Ba2PtHfO6 (space group Fm-3m) by DFT (r2SCAN) → energy spacing of the two uppermost valence bands 0.00 eV
triclinic C₂H₁₄F₄O₅SZr (space group P-1, No. 2) by r²SCAN+rVV10 → energy spacing of the two uppermost valence bands 0.23 eV
triclinic GaPOS₃ (space group P1, No. 1) by DFT (r2SCAN) → energy spacing of the two uppermost valence bands 0.30 eV
monoclinic Fr₂Cd₂Te₂S (space group C2/m, No. 12) by r²SCAN+rVV10 → energy spacing of the two uppermost valence bands 0.10 eV
monoclinic SbXeF₇ (space group P2₁/c, No. 14) by r²SCAN+rVV10 → energy spacing of the two uppermost valence bands 0.00 eV
monoclinic Cs₂Tl₂ZnF₆ (space group C2/m, No. 12) by DFT (r2SCAN) → energy spacing of the two uppermost valence bands 0.20 eV
BaHf2O5 (space group C2/m) by DFT (r2SCAN) → energy spacing of the two uppermost valence bands 0.30 eV
monoclinic Rb₆AlSb₃ (space group P2₁/m, No. 11) by r²SCAN+rVV10 → energy spacing of the two uppermost valence bands 0.16 eV
C18H12Dy2O14 (space group P-1) by r²SCAN+rVV10 → energy spacing of the two uppermost valence bands 0.28 eV
monoclinic LiYAs₂O₇ (space group C2, No. 5) by DFT (r2SCAN) → energy spacing of the two uppermost valence bands 0.13 eV
cubic Sr₄Al₆WO₁₆ (space group I-43m, No. 217) by DFT (r2SCAN) → energy spacing of the two uppermost valence bands 0.42 eV
monoclinic Fr₂Mg₂Te₃ (space group C2/m, No. 12) by r²SCAN+rVV10 → energy spacing of the two uppermost valence bands 0.38 eV